Calculated properties

Formula & Case & Functional & Remark & Result \\
\hline
Si$_3$N$_4$-on-silicon system with (111) substrate orientation & Si atom (bonded to 4 N at 1.69 to 1.90 Å; 3.3 Å from the defect's centre; 1.4 Å into the amorphous Si3N4 from the interface) at an N vacancy (charge +1; 1.2 Å into the amorphous Si3N4 from the interface) in a stack & HSE06 ΔSCF & atoms' shifts narrowly missed their lab check; one small model of the interface; atoms move off their sites; the frozen core made Si's shifts 12% too large in test molecules & ΔBE (Si 2p, same atom, with defect minus without) 0.85 eV \\
SiO2 on 4H-SiC(1-100) & Si atom (bonded to 3 C at 1.89 to 1.97 Å and 1 Si at 2.59 Å; 1.9 Å from the defect's centre; 1.9 Å into the 4H-SiC from the interface) at a C vacancy (charge -2; 3.7 Å into the 4H-SiC from the interface) in a stack & PBEsol ΔSCF on HSE06 geometries & atoms' shifts narrowly missed their lab check; one small model of the interface; the frozen core made Si's shifts 12% too large in test molecules & ΔBE (Si 2p, same atom, with defect minus without) -1.83 eV; initial-state contribution to the Si 2p core-level shift relative to the same atom without the defect -1.48 eV; ΔE$_B$^final(Si 2p), screening term only, vs. the same atom without the defect -0.35 eV \\
nitrided SiO$_2$/Si(001) & Si atom (bonded to 1 N at 1.85 Å and 3 Si at 2.33 to 2.45 Å; bonded to the added N; 2.4 Å into the Si from the interface) at a Si dangling bond (backed by three Si) with N in place of the Si (charge 0; 1.8 Å into the Si from the interface) in a stack & HSE06 ΔSCF & atoms' shifts narrowly missed their lab check; one small model of the interface; the frozen core made Si's shifts 12% too large in test molecules & Si 2p core-level binding-energy shift ΔE$_B$ from the average peak position inside the pristine silicon 0.88 eV \\
SiO$_2$/Si$_{0.75}$Ge$_{0.25}$(001) stack with the Si$_{0.75}$Ge$_{0.25}$ coherently strained to silicon & Si atom (bonded to 1 H at 1.48 Å, 2 O at 1.63 to 1.64 Å and 1 Si at 2.36 Å; bonded to the added H; 0.1 Å into the Si0.75Ge0.25 from the interface) at interstitial H (charge 0; spin moment 1 μB; 0.9 Å into the amorphous SiO2 from the interface) in a stack & HSE06 ΔSCF & atoms' shifts narrowly missed their lab check; one small model of the interface; the alloy is an ordered stand-in; the mean of any spin-split line; the frozen core made Si's shifts 12% too large in test molecules & Si 2p binding energy shift referenced to the average in the interior of defect-free Si$_{0.75}$Ge$_{0.25}$ 2.05 eV \\
(001)-oriented monoclinic HfO$_2$ on amorphous SiO$_2$ & Si atom (bonded to 1 H at 1.46 Å and 3 O at 1.60 to 1.66 Å; bonded to the added H; 1.4 Å into the amorphous SiO2 from the interface) at interstitial H (charge -1; 1.5 Å into the amorphous SiO2 from the interface) in a stack & HSE06 ΔSCF & atoms' shifts narrowly missed their lab check; one small model of the interface; atoms move off their sites; the frozen core made Si's shifts 12% too large in test molecules & Si 2p binding energy shift relative to the average inside the defect-free amorphous SiO$_2$ -2.06 eV \\
Si$_4$O$_5$N$_2$-on-silicon system with (001) substrate orientation & Si atom (bonded to 1 O at 1.61 Å, 2 N at 1.74 to 1.76 Å and 1 Cl at 2.04 Å; bonded to the added Cl; 1.8 Å into the amorphous Si4O5N2 from the interface) at a Si dangling bond (backed by two N and one O) with added Cl (charge 0; 2.3 Å into the amorphous Si4O5N2 from the interface) in a stack & HSE06 ΔSCF & atoms' shifts narrowly missed their lab check; one small model of the interface; the frozen core made Si's shifts 12% too large in test molecules & ΔBE (Si 2p, same atom, with defect minus without) 0.75 eV \\
SiO$_2$/GaN (polar faces) & Si atom (bonded to 3 O at 1.62 to 1.64 Å and 1 Si at 2.39 Å; 1.7 Å from the defect's centre; 4.3 Å into the amorphous SiO2 from the interface at the N face (000-1) of GaN) at an O vacancy (charge 0; 2.7 Å into the amorphous SiO2 from the interface at the N face (000-1) of GaN) in a stack & r2SCAN ΔSCF on HSE06 geometries & atoms' shifts narrowly missed their lab check; one small model of the interface; the frozen core made Si's shifts 12% too large in test molecules & ΔBE (Si 2p, same atom, with defect minus without) -0.66 eV \\
(100)-oriented orthorhombic Hf$_{0.5}$Zr$_{0.5}$O$_2$ on amorphous SiO$_2$ & Si atom (bonded to 1 H at 1.57 Å, 2 O at 1.61 to 1.67 Å and 1 Zr at 2.83 Å; bonded to the added H; 0.2 Å into the amorphous SiO2 from the interface) at an O vacancy with added H (charge -1; 0.3 Å into the amorphous SiO2 from the interface) in a stack & PBEsol ΔSCF on HSE06 geometries & atoms' shifts narrowly missed their lab check; one small model of the interface; the alloy is an ordered stand-in; atoms move off their sites; the frozen core made Si's shifts 12% too large in test molecules & Si 2p binding energy shift relative to the average inside the defect-free amorphous SiO$_2$ -2.23 eV; Si 2p binding energy shift due to initial-state effects, relative to the line averaged over the interior of the amorphous SiO$_2$ before the defect is introduced -1.06 eV; final-state relaxation component of the silicon 2p photoemission shift from the average line inside the amorphous SiO$_2$ before the defect is introduced -1.17 eV \\
HfO$_2$ with an interfacial layer of SiO$_2$ on Si$_{0.75}$Ge$_{0.25}$(001) strained to match silicon & Si atom (bonded to 1 F at 1.60 Å, 1 O at 1.65 Å, 1 Si at 2.31 Å and 1 Ge at 2.33 Å; bonded to the added F; 0.7 Å into the Si0.75Ge0.25 from the Si0.75Ge0.25/SiO2 interface at the channel's upper face) at a Si dangling bond (backed by one Ge, one O and one Si) with added F (charge 0; 0.2 Å into the Si0.75Ge0.25 from the Si0.75Ge0.25/SiO2 interface at the channel's upper face) in a stack & r2SCAN ΔSCF on HSE06 geometries & atoms' shifts narrowly missed their lab check; one small model of the interface; the alloy is an ordered stand-in; the frozen core made Si's shifts 12% too large in test molecules & ΔBE (Si 2p, same atom, with defect minus without) 0.92 eV \\